- amorphous As2Se3, reaction As-As + HF → As-F + H-As of one molecule with one As-As bond, at one 2.57 Å bond picked for a low transition state, with the attacked As bonded to 2 Se and 1 As, and the leaving As to 2 Se and 1 As at angles of 93° and 104° to the bond: r2SCAN+rVV10 (remark: this method missed its lab check on reaction energies; a learned potential made the glass) energy of reaction from the separated gas molecule and glass, negative when energetically favored 0.19 eV
- elementary step *WO₂Cl₂ + *AlH₂ → *AlH₂Cl + *WO₂Cl on the W(110) surface: rev-vdW-DF2 (remark: this method puts whole depositions too far uphill; a pose with a barely broken bond is lower) energy of reaction with all species adsorbed separately -0.69 eV
- the reaction CH3NCH* → CH3NC* + H* on Si-terminated Mo5Si3(110): RPBE//rev-vdW-DF2 (remark: not checked against measurements) energy of reaction with all species adsorbed separately 0.21 eV
- I transfer from adsorbed SiFI₂ to the Ni/Si-terminated NiSi(010) surface (unit cell with b < a < c) to give SiFI* and I*: rev-vdW-DF2 (remark: not checked against measurements) energy of reaction with all species adsorbed separately -0.85 eV
- hydrogenated amorphous silicon (a-Si:H) containing 10% hydrogen (H₁₂Si₁₀₈ supercell), reaction Si-H + NH3 → Si-NH2 + H2 of one molecule with one Si-H bond, one typical site, bond length 1.5 Å, first shell of attacked Si: H 1.50 Å, Si 2.30 Å, Si 2.32 Å, Si 2.32 Å, first shell of leaving H: 1 Si: r2SCAN on r2SCAN+rVV10 geometries (remark: the same calculation in r2SCAN+rVV10 missed its lab check on reaction energies; a learned potential made the glass; some cells of the glass have a lower form) energy of reaction (referenced to the free gas and pristine glass, with the byproduct desorbed to the gas phase, negative when favorable) -0.13 eV
- Si(100)-(2×1), with one F on each dimer atom, etch step (*Si)2(*SiF)SiF + F(g) → (*Si)2SiF2 + *SiF• (F• breaking the Si-Si dimer bond; biaxially strained by +2%), 1.23 nm² cell: HSE06-D3(BJ)//r2SCAN+rVV10 with a ωB97M-V cluster correction (remark: not checked against measurements) reaction energy from the separated reactants to the product -4.00 eV
- the reaction COOH* → CO2* + H* on Ru(10-15) precovered with 8.9 CO per nm², 1.35 nm² cell: rev-vdW-DF2 (remark: not checked against measurements; the layer rearranges into a higher form than its reference, and a lower one may exist; the search may have missed a lower arrangement of the layer) energy of reaction with all species adsorbed separately -0.17 eV
- surface reaction SiCl₃N(CH₃)₂* → N(CH₃)₂* + SiCl₃* on tetragonal MoSi₂(110) (Mo/Si termination): optB88-vdW//rev-vdW-DF2 (remark: not checked against measurements) energy of reaction with all species adsorbed separately -0.07 eV
- MgSiO₃ in non-crystalline form, reaction Mg-O + HCl → Mg-Cl + H-O of one molecule with one Mg-O bond, reacting bond 1.88 Å, picked for a low product, attacked Mg CN(O) = 4, leaving O CN = 1 Si + 2 Mg, angles to the bond 118°/119°: r2SCAN on r2SCAN+rVV10 geometries (remark: the same calculation in r2SCAN+rVV10 missed its lab check on reaction energies; a learned potential made the glass; other bonds change too; the search is unsure in glasses with a metal; the molecule splits at another bond first; the attacked bond doesn't fully break) energy of reaction from the separated gas molecule and glass, negative when energetically favored -1.41 eV
- otherwise clean AlAs(110) surface, reaction C2H5* + H* → C2H6(g) (recombinative desorption) at two bonded surface atoms (Al-C2H5 and As-H), periodic surface cell, 1.36 nm²: ωB97M-V//r2SCAN+rVV10 (remark: not checked against measurements) ΔE_rxn (separated products) 0.08 eV, surface reaction energy excluding product desorption -0.29 eV, desorption energy of the volatile product 0.37 eV
- the reaction CCCHCHO* → CHCHCC* + O* on Rh(100): r2SCAN+rVV10//rev-vdW-DF2 (remark: not checked against measurements) energy of reaction with all species adsorbed separately -0.25 eV
- the reaction AlFI2* → AlFI* + I* on Al-terminated Ni2Al3(10-11): rev-vdW-DF2 (remark: this method puts whole depositions too far uphill) energy of reaction with all species adsorbed separately -0.06 eV
- otherwise hydrogen-covered GaN(0001) surface, reaction SiH3* + H* → SiH4(g) (recombinative desorption) at two neighbouring top atoms (Ga-SiH3 and Ga-H), 0.75 ML H coverage, 1.05 nm² surface cell: HSE06-D3(BJ)//r2SCAN+rVV10 (remark: not checked against measurements; the surface rearranged as it relaxed) ΔE_rxn (separated products) 2.85 eV, surface reaction energy excluding product desorption 2.31 eV, desorption energy of the volatile product 0.54 eV
- Si₀.₅Ge₀.₅(100)-2×1 with one Cl saturating the dangling bond of each dimer atom, etch step (*Ge)(*Si)GeCl2 → the surface without it + GeCl2(g) (GeCl2 leaving; once the site has reacted with 1 HCl), at the Ge that starts bonded to Cl at 2.17, Cl at 2.18, Si at 2.41 and Ge at 2.45 Å, whose 2.41 Å bond breaks, whose 2.45 Å bond breaks, 1.22 nm² cell: HSE06-D3(BJ)//r2SCAN+rVV10 (remark: not checked against measurements; includes the strain of a crowded layer; one random arrangement of the alloy) reaction energy to the adsorbed final state, before desorption 1.45 eV
- loss of one H atom from adsorbed CH₃OH to the Mo(110) surface, leaving CH₂OH* and H*, at a PF₃ precoverage of 3.6 per nm², cell cross-section 1.12 nm^2: RPBE//rev-vdW-DF2 (remark: not checked against measurements) energy of reaction with all species adsorbed separately -0.30 eV
- hydrogen-terminated germanium (111) with one Ge-H bond per top-layer atom, etch step (*Ge)GeCl3 + Cl2(g) → *GeCl + GeCl4(g) (Cl2 breaking the last Ge-Ge back bond; once the site has reacted with 2 HCl), supercell cross-section 1.25 nm²: HSE06-D3(BJ)//r2SCAN+rVV10 (remark: not checked against measurements; may include the relief of strain in an etched pit) net energy change from isolated reactants to isolated products -2.20 eV
- Al(N(CH₃)₂)2I* ⟶ Al(N(CH₃)₂)2* + I* over Al-terminated D023-ZrAl₃(110): RPBE//rev-vdW-DF2 (remark: this method puts whole depositions too far uphill) energy of reaction with all species adsorbed separately -0.32 eV
- the reaction SiFN(CH3)2* → SiN(CH3)2* + F* on Si-terminated HfSi(210) (axes b < c < a): optB88-vdW//rev-vdW-DF2 (remark: not checked against measurements) energy of reaction with all species adsorbed separately -0.18 eV
- the reaction CHCHCHCHC* → CHCHC* + C2H2* on Si/Ti-terminated C54-TiSi2(131) (axes a < b < c): r2SCAN+rVV10//rev-vdW-DF2 (remark: not checked against measurements) energy of reaction with all species adsorbed separately -0.13 eV
- reaction Al(dmap)I* → Al(dmap)* + I* on Al/Cu-terminated η2-CuAl(001) (axes b < c < a), dmap: 1-dimethylamino-2-propoxide: r2SCAN+rVV10//rev-vdW-DF2 (remark: this method puts whole depositions too far uphill) energy of reaction with all species adsorbed separately 0.05 eV
- amorphous La2Si2O7, reaction Si-O + CH3OH → Si-OCH3 + H-O of one molecule with one Si-O bond, at one 1.66 Å bond picked as typical, with the attacked Si bonded to 4 O, and the leaving O to 2 Si at an angle of 118° to the bond: PBE0-D3(BJ) on r2SCAN+rVV10 geometries (remark: the same calculation in r2SCAN+rVV10 missed its lab check on reaction energies; a learned potential made the glass; other bonds change too; the search is unsure in glasses with a metal) energy of reaction from the separated gas molecule and glass, negative when energetically favored 0.84 eV
- the reaction H2O* → OH* + H* on Ir(100): r2SCAN+rVV10//rev-vdW-DF2 (remark: not checked against measurements) energy of reaction with all species adsorbed separately -0.57 eV
- SiO₂ (amorphous, OH coverage 4.1 nm⁻²), reaction O-H* + O-SnMe3* → (O)2SnMe2* + CH4 (later ligand exchange; following O-H* + SnMe4 → O-SnMe3* + CH4; the grafted Sn is bonded to one O of the surface), slab area 1.45 nm² per cell: RPBE//r2SCAN+rVV10 (remark: not checked against measurements; may be largely strain; one patch of a glass that a learned potential made) reaction energy to the separated products -0.32 eV, surface reaction energy before desorption of the gaseous product -0.15 eV, energy of desorption of the volatile reaction product -0.18 eV
- reaction [CH3][N]1[SiH]2[N]([CH3])[C]12[CH3]* → cyclo[C(CH3)N(CH3)SiHN(CH3)]* on Ni(111): rev-vdW-DF2 (remark: not checked against measurements) energy of reaction with all species adsorbed separately 0.62 eV